Calculated properties

rev-vdW-DF2 gives AlBN2 (Amm2) (remark: doubtful) a reciprocal of the direction-averaged inverse hole effective mass of 1.058 m0.
PBEsol predicts that HfSnSi2O8 (Pmmm) has a reciprocal of the direction-averaged inverse hole effective mass of 1.849 m0, a GH of 114.9 GPa, a Hill-averaged Young's modulus of 296.2 GPa, a Voigt-Reuss-Hill Poisson ratio ν_VRH of 0.289 and a polycrystalline longitudinal elastic wave velocity vl of 7.720 km/s.
PBEsol predicts that SrAl2TiO6 (P4/mmm) has a reciprocal of the direction-averaged inverse hole effective mass of 0.618 m0.
TPSS gives InGaAl4N6 (Cm) (-3% isotropic strain within the (010) plane) a reciprocal of the direction-averaged inverse hole effective mass of 0.603 m0.